crystal  symmetry  system  functional  remark  result  measured
AuInSe2  R3m  -  PET-OMAD-S (machine-learned potential)  without LO-TO splitting  top zone-centre optical mode 211 cm⁻¹  -
dibarium nitride (Ba2N)  R-3m  (11-20) facet, 11.8 Å thick film  r2SCAN meta-GGA  -  average nearest-neighbor distance 2.542 Å; film thickness (nucleus to nucleus) 10.38 Å; smallest interatomic separation 2.481 Å  -
HfZr3CN3  P3m1  -  DFT (PBEsol)  -  D(E) averaged from about 0.4 eV below to about 0.4 eV above EF 0.262 states/eV per atom  -
Li2AuGa  F-43m  neutral Li-on-Ga antisite, 32-atom cell  DFT (PBEsol)  -  mean radial displacement of the defect's first coordination shell (positive outward) 0.017 Å; largest displacement of a host atom 0.057 Å  -
chalcopyrite CuGaSe2  I-42d  (110) surface, 7.9 Å film  DFT (PBEsol)  -  electron affinity (EA) 4.02 eV  CuGaSe2 (I-42d): electron affinity = 4 eV
molybdenum mononitride (MoN)  P6_3/mmc  (11-20) facet, 4.2 Å thick film  DFT-LDA  -  workfunction 4.34 eV  MoN (phase not stated): work function = 5.33 eV (capacitor top electrode material)
Hf2ZrS6  C2/m  -  PET-OMat-S+D3(BJ) (machine-learned potential)  -  formation energy per atom -1.70 eV per atom  -
HfZrTiN3  Imm2  (010) facet, 9.0 Å thick film  r2SCAN meta-GGA  -  surface energy per unit area 1.58 J/m^2  -
W3MoS8  P-6m2  As incorporated on the S sublattice (site 1 of 4), on 1 of 24 sublattice sites  rVV10  -  lattice parameter along the a axis 3.224 Å; c-axis lattice parameter 24.86 Å; mean dopant-site bond length (CN = 3) 2.575 Å; volume change per atom 0.338 %  -
AlBNP  Cm  (010) surface, 4.6 Å film  DFT (PBEsol)  -  average nearest-neighbor distance 1.694 Å; film thickness (nucleus to nucleus) 3.984 Å; smallest interatomic separation 1.435 Å  -
Al5P2As3  R3m  neutral O in an interstitial position, 40-atom simulation cell  r2SCAN meta-GGA  -  largest displacement of a host atom 0.386 Å  -
magnesium silicon diphosphide (MgSiP2)  Pna2_1  (010) facet, 12.1 Å thick film  DFT (PBE)  -  ionization potential 5.62 eV  -